With DFT (PBEsol), we obtain for Be segregated at the Σ3 (111)[1-10] symmetric tilt grain boundary in fcc Cu (one solute atom per 0.66 nm²) (remark: only its sign in r2SCAN was checked against measurements) a Rice-Wang change in the work of separation per solute atom (negative if embrittling) (solute at its most stable site on either fracture surface) of 0.01 eV.
With PBEsol ΔSCF on r2SCAN+rVV10 geometries, we obtain for a surface C atom (bonded to 3 H, and to C of the adsorbate; 0.2 Å above the adsorbate-free surface's top heavy atom) beside reacted HCHO (turned into C2H5O (with CH3 from the slab, on Si)) on (101) face of alpha-cristobalite SiO2 with 2.4 O-bound trimethylsilyl groups and 2.4 OH groups per square nanometre (coverage 0.61 per nm²) (remark: its lab check passed, but had no case like this; one of several forms of this termination; other products may be lower) a core-level C 1s binding energy (from the vacuum level of the adsorbate-free surface, calibrated to one measured line) of 289.99 eV.
Calculations on a polar o-phase (Pca21) Hf0.5Zr0.5O2 (001) layer between two grounded Si-terminated CoSi2 (001) contacts (8 cation planes thick, ordered alloy, fluorite-type CoSi2 strained to fit the film, abrupt single-domain model, polarization counted from cubic fluorite, with 1/2 O removed and 1/2 N added for each outermost cation at its top interface) with LDA on r2SCAN+rVV10 geometries (remark: not checked against measurements; the electrode is strained by up to 5.1%) yield a difference between the polarities in the two interfaces' mean electron barrier (polarized up minus down) of 0.26 eV and an energy difference between the polarities (polarized up minus down) of 0.15 J/m².
With B2GP-PLYP-D3(BJ)//ωB97X-D3(BJ), we obtain for the gas-phase dissociative ionization e⁻ + La(SiMe3)Cl2 → La(SiMe3)Cl⁺ (rearranged) + Cl + 2 e⁻ (remark: not checked against measurements) a thermochemical threshold energy at 0 K of 10.63 eV.
With PBEsol + Kubo-Greenwood, we obtain for random substitution of molybdenum by fluorine in Mo (space group No. 229) (3.0 per 100 lattice sites, atoms at rest, averaged over directions) (remark: many defects may have changed form on relaxing) a residual resistivity of 28.4 μΩ cm and a residual resistivity per defect concentration of 9.5 μΩ cm per % of sites.
Calculations on the (P_Ge–C_Ge) defect complex in Ge (net spin 0 μB at charge +1 and 1 μB at charge 0) with DD-r2SCAN + one-dimensional multiphonon theory with HSE06 coupling (remark: a lower electronic state was found; the pair isn't bound at some charges; one vibration describes it poorly; other routes probably dominate; such values missed their lab check badly, and real capture can be far faster) yield a direct multiphonon capture cross-section at 300 K (hole capture at charge 0) of 1.1e-19 cm².
Calculations on Cr migration by the vacancy mechanism in W (space group Pm-3n) (on W's site, paired with a vacancy of W) with RPBE on r2SCAN geometries (remark: the same calculation in r2SCAN missed its lab check on differences between solutes) yield an activation energy of diffusion with equilibrium vacancies of 6.10 eV and an activation energy of diffusion at a fixed vacancy concentration of 2.63 eV.
With r2SCAN+rVV10, we obtain for the band of the rock of CH3 bonded to C (the 2nd highest in wavenumber of 4 such; one mode per cell) at the reacting site before the step O-AlMe(OiPr)* + H2O → O-Al(OH)(OiPr)* + CH4 (earlier: AlMe2(OiPr) monomer binds at O-H and loses Me as CH4) on OH-terminated amorphous InGaZnO4 (6.9 OH nm⁻²) (1.2 nm² cell) (remark: one small patch, and a learned potential made the glass) a share of the named motion in the band of 76 %.
Calculations on ZnO (space group P63mc) doped with 2.6×10²¹ cm⁻³ Pb (6.25% of the Zn sublattice) (periodic array of neutral dopants, at the undoped r2SCAN lattice, no spin-orbit coupling) with HSE06 on r2SCAN geometries (remark: not checked against measurements) yield a calculated mean energy of the impurity band in the gap (above the valence band edge) of 0.94 eV, a calculated bottom of the impurity band in the gap (above the valence band edge) of 0.33 eV, a calculated top of the impurity band in the gap (above the valence band edge) of 1.16 eV, a filling of the impurity band in the gap of 100 %, a share on Pb of the impurity band in the gap of 27 % and a share on Pb's neighbors of the impurity band in the gap of 56 %.
With harmonic transition-state theory on RPBE//rev-vdW-DF2, we obtain for Zr(CH3)I3* splitting into ZrI3* and CH3* on the (110) facet of D0₂₃-ZrAl3, Al-terminated a log10 of the forward rate constant in s⁻¹ (200 °C) of 8.1, a log10 of the forward rate constant in s⁻¹ (300 °C) of 9.0, a log10 of the forward rate constant in s⁻¹ (400 °C) of 9.7 and a log10 of the backward rate constant in s⁻¹ (300 °C, per site at unit coverages) of 7.8.
Calculations on a Zn atom (bonded to 4 O and 1 H; to 5 O without the defect; 1.91 Å from the defect) at interstitial H (charge -1; as H on metal; nearest metals Zn at 1.7 Å, Zn at 1.9 Å, Zn at 2.0 Å, Zn at 3.1 Å and Zn at 3.4 Å) in non-crystalline In–Ga–Zn oxide with [In]:[Ga]:[Zn] = 1:3:6 with HSE06 on r2SCAN geometries (remark: such values missed their lab check; a learned potential made the glass; usually not the lowest form at this charge; includes a lasting rearrangement of the glass) yield a quadrupole coupling C_Q of ⁶⁷Zn of -23.9 MHz.
With PBE0-D3(BJ)/SMD//B3LYP-D4, we obtain for attack by H2O2, with retention of its O–O bond, that ruptures the Zr–O bond of a Zr(OH)2F-OZr(OH)3 cluster representing ZrO2 in aqueous medium (3 further explicit waters, etchant at 1 mol/L, a path on which the metal first binds the new group) (remark: this method missed its lab check; includes the metal's uptake of water; the metal may hold too few waters; forms with a further bridge, which can be much lower, were left out) a Gibbs energy of the reactant complex relative to the separated reactants (25 °C) of -54.8 kJ/mol, a Gibbs energy of the first transition state relative to the separated reactants (Zr-O forms, 25 °C) of -35.6 kJ/mol, a Gibbs energy of the first intermediate relative to the separated reactants (with the bond whole and a new group other than water on the metal, 25 °C) of -58.2 kJ/mol, a Gibbs energy of the second transition state relative to the separated reactants (H transfer, 25 °C) of -45.8 kJ/mol, a Gibbs energy of the second intermediate relative to the separated reactants (with the bond whole and a new group other than water on the metal, 25 °C) of -66.2 kJ/mol and a Gibbs energy of the third intermediate relative to the separated reactants (with the bond whole and a new group other than water on the metal, 25 °C) of -71.9 kJ/mol.